DFT results

tetragonal NiAl₇ in I4/mmm
functional: DFT (PBEsol)
bulk modulus: 100 GPa

rhombohedral Li₄SSe in R3̄m, As-for-S substitution, doped with 14.3% arsenic
functional: DFT (PBE)
net spin moment of the cell: 1 μB
largest spin moment on one atom: 0.239 μB

monoclinic HfSnS₄ in C2/m
functional: DFT (PBE)
calculated band gap: 0.00 eV

half-Heusler TiNiSi (1 1 0), slab thickness = 7.9 Å
functional: r2SCAN meta-GGA
remark: doubtful: it includes the strain energy of another functional's geometry
surface energy: 2.55 J/m²

RbSn2P3O12 in R-3, Pb substituting for Sn (site 2 of 2), 1 in 4
functional: DFT (PBEsol)
lattice constant a: 8.387 Å
lattice constant c: 24.23 Å
mean distance from the doped site to its 6 nearest neighbours: 2.159 Å
change in volume per atom: 1.122 %

monoclinic CaAl₂C₂ (1 1 0) in P2/m, slab thickness = 10.0 Å
functional: RPBE
density of states within about 0.2 eV of the Fermi level: 0.216 states/eV per atom

monoclinic Zr₄CN₃ (0 1 0) in C2/m, slab thickness = 8.1 Å
functional: DFT (PBEsol)
surface energy: 3.06 J/m²

tetragonal LaY₃Al₈ in P4̄m2
functional: DFT (PBE)
density: 4.113 g/cm³
mean distance to the nearest neighbour: 2.942 Å
lattice constant a: 5.616 Å
lattice constant c: 7.954 Å
mean distance from Y to its 16 nearest neighbours: 3.325 Å
mean distance from La to its 16 nearest neighbours: 3.349 Å

orthorhombic PdNiAg₂ (1 1 0) in Pmmm, slab thickness = 4.6 Å
functional: DFT (PBE)
surface energy: 1.00 J/m²

Ba4In2S5Te2 in P4/mbm, (100) surface, 8.5 Å film
functional: DFT (PBE)
mean distance to the nearest neighbour: 2.760 Å
distance between the film's outermost nuclei: 7.302 Å
shortest distance between two atoms: 2.432 Å

tetragonal CdZnTe₂ in P4̄m2, neutral Zn on the Te site, relative to the pure elements, supercell of 32 atoms
functional: MACE-MPA-0 (machine-learned potential)
formation energy: 2.48 eV

cubic Co₂FeSi (1 1 0) in Fm3̄m, slab thickness = 5.9 Å
functional: DFT (PBEsol)
net magnetic moment: 1.19 μB per atom